Calculated properties

InGaAl₂N₃P (space group Imm2, orthorhombic)
functional: TPSSh
calculated band gap: 0.3 eV

Co₂NiGa₃ (space group P4/mmm, tetragonal), (001) biaxial strain, ε = -0.5%
functional: OFR2
calculated band gap: 0.0 eV

B2 VRu, pressurized to 4 GPa
functional: HSE06
calculated band gap: 0.0 eV
lab value: VRu (CsCl type, Pm-3m) at ambient pressure: band gap = 0 eV (a metal, no gap)

HfAlNbN₃ (space group P-3m1, trigonal), P-3m1 ordered phase, 0% dissimilar pairs
functional: HSE12s
calculated band gap: 0.0 eV

Mn₂Fe₃Co₅ (space group P4/mmm, tetragonal), pressurized to 3 GPa
functional: PBEsol
calculated band gap: 0.0 eV

CaMgPb2P4 (space group I-42m)
functional: CAM-B3LYP
calculated band gap: 2.6 eV

WGeO₄ (space group Pnna, orthorhombic), (001) biaxial strain, ε = -2%
functional: TPSS
calculated band gap: 1.1 eV

HfZrTiSe₆ (space group Cm, monoclinic), ε_[100] = +2%, uniaxial
functional: rev-vdW-DF2
calculated band gap: 0.0 eV

IrAuS₄ (space group P2/m, monoclinic)
functional: PBE0
calculated band gap: 1.8 eV

RbLiSiF6 (space group P312)
functional: BLYP
calculated band gap: 7.0 eV

AuBr3 (space group P21/c)
functional: HSE06+D3(BJ)
calculated band gap: 1.4 eV

Y6Ir3CoNi2Zn3 (space group Imm2), -0.75% uniaxial strain along [001]
functional: PBEsol
calculated band gap: 0.0 eV